Calculated properties

Li$_3$PdH$_3$ [P4/mmm] by GGA-PBEsol => formation energy -0.45 eV per atom
Zr$_2$ZnGa$_3$Al$_2$ [I4mm] by GGA-PBEsol => formation energy -0.53 eV per atom
TiGeO$_4$ [Cmmm] by r²SCAN => formation energy -2.56 eV per atom
TeSe$_2$ [C2] by r²SCAN => formation energy -0.01 eV per atom
VFeSb [F$\bar{4}$3m] by GGA-PBEsol => formation energy -0.25 eV per atom
ThAuSb [P4/nmm] by r²SCAN => formation energy -0.81 eV per atom
NbSbO4 [Pna21] by GGA-PBEsol => formation energy -2.17 eV per atom
Sc$_3$Ga$_3$Al$_2$O$_{12}$ [Ia$\bar{3}$d] by GGA-PBEsol => formation energy -2.83 eV per atom
WSeBr4 [I4] by r²SCAN+rVV10 => formation energy -0.50 eV per atom
Sn$_3$SeS$_2$ [P2$_1$3] by r²SCAN => formation energy -0.44 eV per atom
NaRaF$_3$ [Pm$\bar{3}$m] by r²SCAN+rVV10 => formation energy -3.63 eV per atom
Cu$_2$Ni$_4$Si$_3$S$_9$ [Imm2] by GGA-PBEsol => formation energy -0.44 eV per atom
NaCu$_3$O$_2$ [Ibam] by r²SCAN => formation energy -0.77 eV per atom
Hf$_3$Tc$_2$Zn [P$\bar{3}$m1] by r²SCAN => formation energy -0.47 eV per atom
Na$_3$AuO [Pm$\bar{3}$m] by r²SCAN => formation energy -0.92 eV per atom
sulfur diiodide [P4$_2$nm] by r²SCANh => formation energy 0.13 eV per atom
barium tellurite [R3m] by HSE => formation energy -1.84 eV per atom
Zr$_3$Tl$_4$ [P4/mbm] by r²SCAN => formation energy 0.01 eV per atom
NaLi4Sb [P6/mmm] by r²SCAN => formation energy -0.40 eV per atom
LiTaSiO$_5$ [Cc] by r²SCAN => formation energy -2.98 eV per atom
Ir2ZrSi [P63/mmc] by r²SCAN => formation energy -0.92 eV per atom
Ba2AuBi [Fm-3m] by r²SCAN+rVV10 => formation energy -1.03 eV per atom
PbSnS2 [Pmc21] by vdW-DF-cx => formation energy -0.54 eV per atom
CaBr$_2$Cl$_4$ [P2/m] by r²SCAN => formation energy -1.15 eV per atom